DFT results

Task: estimate the GGA-PBEsol result for manganese iridium cobalt germanide (MnIrCoGe) in F-43m.
Answer: net magnetic moment 1.25 μB per atom

Task: estimate the GGA-PBEsol result for nickel ruthenium fluoride (NiRuF6) in P312 (-3% uniaxial strain along [1-100]).
Answer: net magnetic moment 0.50 μB per atom

Task: estimate the r2SCAN meta-GGA result for V2Co4PtGeSi4 in I4mm (at 7.5 GPa).
Answer: net magnetic moment 0.26 μB per atom

Task: estimate the WC result for L12 Al3Pu (+1.5% biaxial strain in the (001) plane).
Answer: net magnetic moment 0.00 μB per atom

Q: What does r2SCAN meta-GGA give for titanium nickel germanide (TiNi6Ge6) in P6/mmm?
A: The net magnetic moment is 0.10 μB per atom.

Q: What does r2SCAN meta-GGA give for MoMnIrGe in F-43m (remark: doubtful)?
A: The net magnetic moment is 0.52 μB per atom.

Task: estimate the v2-sregTM result for Fe5Pt4Ni in Pmmm (+3.6% biaxial strain in the (001) plane).
Answer: net magnetic moment 1.68 μB per atom

Task: estimate the r2SCAN+rVV10 result for lanthanum nickel aluminum oxide (La2NiAlO6) in R-3.
Answer: net magnetic moment 0.10 μB per atom

Q: What does GGA-PBEsol give for the Co-Cu-In-Bi compound Co3CuInBi in P3m1?
A: The net magnetic moment is 0.22 μB per atom.

Task: estimate the GGA-PBEsol result for europium bismuth antimonide (Eu2BiSb2) in Immm (at 0.5 GPa).
Answer: net magnetic moment 2.72 μB per atom

Task: estimate the HSE06 hybrid DFT result for Ta3Co in Cmcm (on the lattice of Ta3Rh).
Answer: net magnetic moment 0.30 μB per atom

Q: What does GGA-PBEsol give for the Mn-Ni-Pt compound MnNiPt6 in I4/mmm?
A: The net magnetic moment is 0.59 μB per atom.

Q: What does r2SCAN meta-GGA give for KCoF3 in P4/mmm (-0.75% uniaxial strain along [001])?
A: The net magnetic moment is 0.00 μB per atom.

Q: What does HSE06+D3 give for C16H28CuN2O2 in C2/c (-1.5% biaxial strain in the (100) plane)?
A: The net magnetic moment is 0.02 μB per atom.

Task: estimate the r2SCAN+rVV10 result for the Mn-Ni-Sn compound MnNi14Sn in P4/mmm.
Answer: net magnetic moment 0.76 μB per atom

Task: estimate the GGA-PBEsol result for samarium scandium phosphide (SmScP2) in R-3m.
Answer: net magnetic moment 1.29 μB per atom

Q: What does GGA-PBEsol give for IrTl2SbO8 in Cmmm?
A: The net magnetic moment is 0.10 μB per atom.

Task: estimate the HSE06 hybrid DFT result for Mn2Ni2Au in P4/mbm (on the lattice of Ti2Ni2Au).
Answer: net magnetic moment 1.93 μB per atom

Task: estimate the LDA (VWN) result for fluorite NpO2.
Answer: net magnetic moment 1.00 μB per atom

Task: estimate the TM result for cobalt aluminum silicide (Co6Al5Si) in Cmmm.
Answer: net magnetic moment 0.14 μB per atom

Task: estimate the mBEEF result for MnPtNi4 in Cmmm.
Answer: net magnetic moment 1.17 μB per atom

When unstrained MnB (Pnma) is measured, the saturation moment per atom is 0.96 μB (0 K).
Task: estimate the DFT-LDA result for β-MnB (+1.5% biaxial strain in the (010) plane).
Answer: net magnetic moment 0.88 μB per atom

Task: estimate the HSE06 hybrid DFT result for V3Se2Te4 in P-6m2.
Answer: net magnetic moment 0.34 μB per atom

Task: estimate the r2SCANh result for MoSbF6 in P-3 (remark: not the ground state; doubtful: the cells may be in different spin or electronic states, so their differences needn't come from the stated change).
Answer: net magnetic moment 0.29 μB per atom

Q: What does GGA-PBEsol give for cobalt platinum germanide (Co6PtGe4) in P3m1 (+3% biaxial strain in the (0001) plane)?
A: The net magnetic moment is 0.34 μB per atom.

Q: What does HSEsol give for the Mn-Co-Ga compound MnCo2Ga3 in P4/mmm (on the lattice of MnCo2Al3)?
A: The net magnetic moment is 0.97 μB per atom.

Task: estimate the PBEsol+SOC result for the Mn-Cu-Al compound MnCu14Al in P4/mmm.
Answer: net magnetic moment 0.26 μB per atom

Task: estimate the GGA-PBEsol result for AuCrS2 in P2/c (remark: not the ground state).
Answer: net magnetic moment 0.75 μB per atom

In the lab, Fe3N (ε, P6322) shows a saturation moment per atom of 1.49 μB (298 K).
Task: estimate the GGA-PBEsol result for epsilon-Fe3N (spins up-up-down-down).
Answer: net magnetic moment 0.00 μB per atom

Q: What does r2SCAN meta-GGA give for the Co-Pd-Pt compound Co3PdPt2 in Amm2 (spins ferromagnetic)?
A: The net magnetic moment is 1.19 μB per atom.

Task: estimate the HSE03 result for the V-Co compound VCo in Pm-3m.
Answer: net magnetic moment 1.01 μB per atom

Task: estimate the GGA-PBEsol result for the Fe-Pt-Ni compound FePt2Ni in P4/mmm (+1.5% biaxial strain in the (001) plane, other dimensions held).
Answer: net magnetic moment 1.19 μB per atom